First-principles data

Compound, Symmetry, System, Method, Remark, Result, lab value
Br6HfTl2 (0001), R-3, -, band alignment in G0W0 (on r2SCAN's bands), -, ionisation energy by G0W0 8.27 eV; electron affinity by G0W0 at the most stable face 3.17 eV, -
cubic BaO3Ti (211), Pm-3m, -, band alignment in G0W0 (on r2SCAN's bands), the crystal distorts in a learned potential, ionisation energy by G0W0 6.82 eV; electron affinity by G0W0 at the most stable face 3.49 eV, BaO3Ti (P4mm): electron affinity 3.82 eV
Ba3O13V4 (11-1), C2/c, -, "G0W0@r2SCAN, with the vacuum from r2SCAN", -, ionisation energy by G0W0 7.94 eV; electron affinity by G0W0 2.47 eV, -
CaHfN2 (10-14), R-3m, atoms: as cut, band alignment in G0W0 (on r2SCAN's bands), -, ionisation energy by G0W0 4.57 eV; electron affinity by G0W0 2.98 eV, -
P5Sc (100), P2_1/m, -, band alignment in G0W0 (on r2SCAN's bands), -, ionisation energy by G0W0 5.64 eV; electron affinity by G0W0 5.02 eV; barrier for holes from InP by G0W0 at the most stable face -0.34 eV; limiting barrier from InP by G0W0 -0.49 eV; barrier for electrons from InP by G0W0 at the most stable face -0.49 eV, -
O7Sr2Ta2 (010), Cmcm, atoms: as cut, band alignment in G0W0 (on r2SCAN's bands), -, ionisation energy by G0W0 5.50 eV; electron affinity by G0W0 0.45 eV, -
wurtzite BeSe (10-10), -, -, band alignment in G0W0 (on r2SCAN's bands), -, ionisation energy by G0W0 7.19 eV; electron affinity by G0W0 at the most stable face 2.36 eV, -
ordered AlSb0.25As0.75 (110), P-43m, -, band alignment in G0W0 (on r2SCAN's bands), -, ionisation energy by G0W0 6.13 eV; electron affinity by G0W0 at the most stable face 4.43 eV, -
BiS6Sc3 (20-1), P2_1/m, -, band alignment in G0W0 (on r2SCAN's bands), about 0.8 eV more on a face of like energy, ionisation energy by G0W0 6.51 eV; electron affinity by G0W0 at the most stable face 3.77 eV, -
chalcopyrite AgAlTe2 (110), -, -, band alignment in G0W0 (on r2SCAN's bands), -, ionisation energy by G0W0 6.16 eV; electron affinity by G0W0 3.84 eV, -
wolframite-type O4ScTa (010), -, -, band alignment in G0W0 (on r2SCAN's bands), -, ionisation energy by G0W0 8.48 eV; electron affinity by G0W0 at the most stable face 2.11 eV, -
LiCaP, Pnma, (210) surface, band alignment in G0W0 (on r2SCAN's bands), about 1.7 eV less on a face of like energy, ionisation energy by G0W0 4.87 eV; electron affinity by G0W0 2.35 eV; barrier for holes from InP by G0W0 at the most stable face -1.12 eV; limiting barrier from InP by G0W0 -1.12 eV, -
α-AlHO2 (100), -, -, band alignment in G0W0 (on r2SCAN's bands), -, ionisation energy by G0W0 8.92 eV; electron affinity by G0W0 at the most stable face -0.38 eV, -
1T-HfS2, P-3m1, (0001) surface, band alignment in G0W0 (on r2SCAN's bands), -, ionisation energy by G0W0 7.27 eV; electron affinity by G0W0 5.05 eV, -
BaO2Pb (001), C2/c, -, band alignment in G0W0 (on r2SCAN's bands), -, ionisation energy by G0W0 4.11 eV; electron affinity by G0W0 1.22 eV; barrier for holes from silicon by G0W0 at the most stable face -1.82 eV; limiting barrier from silicon by G0W0 -1.82 eV; barrier for electrons from silicon by G0W0 at the most stable face 3.39 eV, -
BiHgO3 (11-20), R3, -, band alignment in G0W0 (on r2SCAN's bands), -, ionisation energy by G0W0 6.56 eV; electron affinity by G0W0 4.95 eV, -
ZnC4N2H14Cl4 (001), P2_1/c, -, band alignment in G0W0 (on r2SCAN's bands), the crystal distorts in a learned potential, ionisation energy by G0W0 9.02 eV; electron affinity by G0W0 2.23 eV, -
double perovskite Ca2INaO6 (111), -, -, band alignment in G0W0 (on r2SCAN's bands), -, ionisation energy by G0W0 9.09 eV; electron affinity by G0W0 3.14 eV, -
Ge4TeS3, Pmn21, (210) surface, band alignment in G0W0 (on r2SCAN's bands), -, ionisation energy by G0W0 5.28 eV; electron affinity by G0W0 at the most stable face 4.28 eV, -
Ge2Se6Si (132), Ibam, -, band alignment in G0W0 (on r2SCAN's bands), the crystal distorts in a learned potential, ionisation energy by G0W0 6.57 eV; electron affinity by G0W0 4.41 eV; barrier for holes from rutile TiO2 by G0W0 -1.60 eV; limiting barrier from rutile TiO2 by G0W0 -1.60 eV; barrier for electrons from rutile TiO2 by G0W0 at the most stable face 0.38 eV, -
InSTe (110), P2_1/c, -, band alignment in G0W0 (on r2SCAN's bands), -, ionisation energy by G0W0 5.75 eV; electron affinity by G0W0 at the most stable face 5.05 eV, -